First-principles data

Compound  Space group  Case  Functional  Remark  Surface energy γ [J/m²]
Ni₂MoTi₃  P4/mmm, no. 123  (1 1 0) facet, d_slab = 6.6 Å  PET-OMat-S (machine-learned potential)  -  1.98
Ga7Al3  C2/m  (110) surface, 15.3 Å film  r²SCAN+D4  -  0.80
Zn₄La₃Mg  R3̄m, no. 166  (101̄0) facet, d_slab = 5.8 Å  DFT-HSE06  doubtful: it includes the strain energy of another functional's geometry  0.94
Ti5Si  Cmmm  (100) surface, 9.8 Å film  vdW-DF-cx  doubtful: it includes the strain energy of another functional's geometry  2.14